First-principles data

YPdGa2 in Cmcm, neutral Pd monovacancy (V(Pd)), calculated in a cell of 32 atoms
functional: r2SCAN
average DOS within approximately ±0.4 eV of the Fermi level: 0.410 states/eV per atom

ordered In0.5Al0.25Ga0.25Se0.75Te0.25 in Pm
functional: MACE-MPA-0+D3(BJ) (machine-learned potential)
bulk modulus B: 21 GPa

CoAg in P-3m1
functional: EAM (force field)
isotropic shear modulus μ (Hill approximation): 46.63 GPa
E_VRH: 126.1 GPa
stiffness matrix element C11: 218.8 GPa
stiffness matrix element C12: 125.7 GPa
stiffness matrix element C13: 95.45 GPa
stiffness matrix element C33: 214.9 GPa

ordered Ga0.75Al0.25As0.875Sb0.125 in Pmm2, neutral Ga monovacancy (V(Ga)) (site 3 of 3), relative to the pure elements, supercell of 32 atoms
functional: r2SCAN
E_f: 3.33 eV

L12 TiAl3 in Pm-3m, Hf incorporated on the Ti sublattice (Hf(Ti)), 1/8 substitution
functional: PBEsol+DMFT
maximum PM-phase persistent d-shell moment: 0.174 Bohr magnetons
highest instantaneous on-site magnetic moment of the d electrons: 1.655 Bohr magnetons

trirutile MgBi2O6, Zn incorporated on the Mg sublattice (Zn(Mg)), 1/4 substitution
functional: r2SCAN
unit-cell edge length a: 4.846 Å
c: 9.768 Å
mean dopant-site bond length (CN = 6): 2.085 Å
per-atom volume change ΔV/V_0: 0.196 %

ScSeCl in Pmmn, sheet, 2 layers
functional: EV93
hole effective mass m_h* harmonically averaged over directions: 0.392 m0

BaPt4In6 in P-6m2, neutral In monovacancy (V(In)) (11-fold site), relative to the pure elements, supercell of 33 atoms
functional: r2SCAN
E_f: 1.82 eV